{"compound": "monoclinic HfO2", "space_group": "P21/c", "system": "Ca on Hf's site next to Ta on Hf's site, charge -2, spin 1/2, about C1 symmetry, nucleus: O with 1 Hf at 1.98 Å, 1 Ta at 1.99 Å and 1 Ca at 2.33 Å, 1.99 Å from the atom with the most spin", "method": "r2SCAN on HSE06 geometries", "integrated spin magnetization in the atom's Voronoi volume [electrons]": 0.039}
{"compound": "Ga-Zn-O in the amorphous phase (Ga:Zn at. ratio 5:1)", "system": "Ga atom (bonded to 5 O; 3.37 Å from the defect) at interstitial H (charge -1; as a hydroxyl; nearest metals Ga at 2.4 Å, Ga at 2.6 Å, Ga at 2.7 Å, Zn at 3.0 Å and Ga at 3.2 Å)", "method": "HSE06 on r2SCAN geometries", "remark": "such values missed their lab check; a learned potential made the glass; metals trap two of the electrons", "C_Q(⁷¹Ga) [MHz]": 17.2}
{"compound": "pair of substitutional N atoms on adjacent top and bottom Se sites in freestanding monolayer 2H-MoSe2", "method": "HSE06", "remark": "a charge is only barely stable; such values missed their lab check", "transition level ε(0/-1) measured from the VBM [eV]": 1.75, "transition level ε(0/-1) measured down from the CBM [eV]": 0.22, "ε(0/-1) vs. vacuum [eV]": -3.97, "transition level ε(-1/-2) measured from the VBM [eV]": 1.78, "transition level ε(-1/-2) measured down from the CBM [eV]": 0.20, "ε(-1/-2) vs. vacuum [eV]": -3.94}
{"compound": "In-Ga-O in the amorphous phase (In:Ga at. ratio 1:5)", "system": "Ga atom (bonded to 4 O at 1.84 to 1.87 Å), non-defective cell, melt-quench realization 7", "method": "HSE06 on r2SCAN geometries", "remark": "such values missed their lab check; a learned potential made the glass", "C_Q(⁷¹Ga) [MHz]": -11.3}
{"compound": "bare InAs(110)", "system": "etch step (*AsF)(*F)2InF → the surface without it + InF3(g) (InF3 leaving; once the site has reacted with 3 F2), 1.57 nm² cell", "method": "ωB97M-V//r2SCAN+rVV10", "remark": "not checked against measurements; it's only for a move to another site; the saddle covers only part of the step; the saddle may be that of another motion", "Ea [eV]": 0.44, "transition-state energy relative to the adsorbed products [eV]": 0.44, "overall activation barrier including product desorption (maximum energy increase from any state to a subsequent one) [eV]": 2.12}
{"compound": "amorphous GeSe2", "system": "reaction Ge-Se + H2O → Ge-OH + H-Se of one molecule with one Ge-Se bond, at one 2.39 Å bond picked as typical, with the attacked Ge bonded to 4 Se, and the leaving Se to 2 Ge at an angle of 78° to the bond", "method": "PBE0-D3(BJ) on r2SCAN+rVV10 geometries", "remark": "a learned potential made the glass", "theoretical gamma-point energy gap of the simulation cell before exposure to the molecule [eV]": 2.39, "theoretical reactant-state energy gap of the cell at the Gamma point (molecule alongside) [eV]": 2.43, "theoretical Γ-point band gap of the product supercell [eV]": 2.34}
{"compound": "BN", "space_group": "F-43m", "system": "defect pair of a H interstitial and B-site C (H_{i}–C_{B}), charge -1, spin 1/2, about Cs symmetry, nucleus: B with 4 N at 1.48 to 1.58 Å, 2.8 Å from the atom with the most spin, mean of 2 alike", "method": "PBEsol on HSE06 geometries", "remark": "this charge is never the stable one", "isotropic ¹¹B hyperfine coupling constant [MHz]": -6.20, "¹¹B anisotropic hyperfine constant b (A∥ = a + 2b) [MHz]": 1.32, "CQ(¹¹B) [MHz]": -0.76, "integrated spin magnetization in the atom's Voronoi volume [electrons]": 0.011}
{"compound": "amorphous In-Zn oxide (In:Zn = 2:1)", "system": "O atom (bonded to 4 In; 3.68 Å from the defect) at an O vacancy with one H 4.4 Å away (charge -1; as H on metal; the missing O was bonded to 2 In and 2 Zn; the metals nearest to the vacant site are In at 1.8 Å, In at 2.0 Å, Zn at 2.2 Å, Zn at 3.2 Å and In at 3.5 Å)", "method": "r²SCAN", "remark": "not checked against measurements; a learned potential made the glass; the structure isn't a minimum in HSE06; it may ionize in a larger cell; metals trap two of the electrons, and in HSE06 such forms are almost never as stable as charge +1; without the cell's charged background, about 0.2 eV higher per unit of positive charge; with the core hole its sign may differ", "O 1s BE shift (initial state only) vs. mean O BE of the defect-free film [eV]": 0.04, "initial-state contribution to the O 1s binding energy shift, referenced to the same atom with no defect present [eV]": 0.08}
{"compound": "surface-hydroxylated m-ZrO2(-111) (4.5 OH_br/nm²)", "system": "Zr atom (bonded to 4 N, and to 2 O of the surface) of intact adsorbed Zr(NMe2)4, at a coverage of 0.75/nm²", "method": "r2SCAN+rVV10", "remark": "a bond of the surface opens", "min. Zr-N bond distance [angstrom]": 2.07, "max. Zr-N bond distance [angstrom]": 2.34, "shortest Zr–O bond length to the surface [angstrom]": 2.19, "longest Zr–O bond length to the surface [angstrom]": 2.24, "perpendicular height above the outermost heavy atom of the adsorbate-free substrate [angstrom]": 1.4}
{"compound": "In-Ga-O in the amorphous phase (In:Ga at. ratio 3:1)", "system": "O atom (bonded to 4 In; 2.47 Å from the defect) at an O vacancy holding one H (charge -1; as H on metal; the missing O was bonded to 3 In and 1 Ga; nearest metals In at 1.9 Å, In at 2.0 Å, Ga at 2.1 Å, In at 2.7 Å and Ga at 3.7 Å)", "method": "r²SCAN", "remark": "such values missed their lab check; a learned potential made the glass; it may ionize in a larger cell; metals trap two of the electrons, and in HSE06 such forms are almost never as stable as charge +1", "C_Q (e²qQ/h) of ¹⁷O [MHz]": -1.61, "EFG asymmetry parameter η": 0.49}
{"compound": "clean Al(111)", "system": "band of the bend of CH bonded to two C (the 5th highest in wavenumber of 6 such; 3 modes per cell) at the reacting site after the step RuCp2 → Ru(C5H5)* + C5H5*, supercell cross-section 1.1 nm²", "method": "r2SCAN+rVV10", "remark": "such values missed their lab check in r2SCAN+rVV10; the product may have lower forms", "harmonic band position averaged over modes with intensities as weights [1/cm]": 845, "vibrational wavenumber in the harmonic approximation with hydrogen exchanged for deuterium [1/cm]": 793}
{"compound": "amorphous In-Zn oxide (In:Zn = 1:3)", "system": "In atom (with a share of the trapped electrons; neighbours O at 2.19, 2.21, 2.24 and 2.36 Å; H at 2.32 Å; nearest metal In at 2.88 Å; 2.06 Å from the defect) at an O vacancy holding one H (charge -1; as H on metal; the missing O was bonded to 2 In and 1 Zn; nearest metals Zn at 1.9 Å, In at 2.1 Å, In at 2.2 Å, Zn at 2.6 Å and Zn at 2.9 Å)", "method": "r2SCAN ΔSCF", "remark": "not checked against measurements; a learned potential made the glass; it may ionize in a larger cell; metals trap two of the electrons, and in HSE06 such forms are almost never as stable as charge +1; without the cell's charged background, about 0.2 eV higher per unit of positive charge", "core-electron binding energy shift ΔCEBE of In 3d from the In mean in the defect-free film [eV]": -0.27}